Calculated properties

With PBE, we obtain for Ti2Sn (P6_3/mmc, #194) a shear modulus of 58.6 GPa and a Young's modulus of 150 GPa.
With r²SCAN, we obtain for Eu2MgH6 (P-3m1, #164) a magnetic moment of 1.56 μB/atom.
Calculations on double perovskite Ba2CoMoO6 with PBE yield a magnetic moment of 0.00 μB/atom.
Calculations on ZnPtO3 (R-3, #148) with r²SCAN yield a magnetic moment of 0.00 μB/atom.